Computed values

DFT-HSE06 predicts that ordered CdS0.8Se0.2 (Cm) has a calculated bandgap energy of 1.88 eV. DFT-HSE06 predicts that InAl3BAs5 (R3m) has a calculated bandgap energy of 0.26 eV. DFT-HSE06 predicts that YNbSe4 (C2/c) ((010) biaxial strain, ε = +2%) has a calculated bandgap energy of 0.47 eV. HISS predicts that KGaGeSe4 (I-4) has a calculated bandgap energy of 3.59 eV. In the lab, KGaGeSe4 (monoclinic) shows a band gap of 2.32 eV. DFT (LDA) gives WVC2 (R-3m) (at the lattice parameters of WTiC2) a calculated bandgap energy of 0.00 eV. DFT-r2SCAN predicts that BaAuO2 (C2/m) has a calculated bandgap energy of 1.58 eV. DFT-r2SCAN gives Cs2ZnSnCl6 (Fm-3m) a calculated bandgap energy of 2.17 eV. DFT-HSE06 gives ordered MgS0.5Se0.5 (P3m1) a calculated bandgap energy of 3.88 eV. HSEsol predicts that PbSTe (P63mc) (on the lattice of SnSTe) has a calculated bandgap energy of 0.00 eV. DFT-HSE06 gives Nb2Ta4Mo3 (P-3m1) a calculated bandgap energy of 0.00 eV. DFT-HSE06 predicts that ordered Ga0.25Al0.75As (P-43m) has a calculated bandgap energy of 1.92 eV. As measured, Ga0.25Al0.75As (alloy, F-43m) has a band gap of 2.0 eV (300 K, indirect, Schottky barrier photoresponse). N12 predicts that Ni2C (P-62m) has a calculated bandgap energy of 0.00 eV.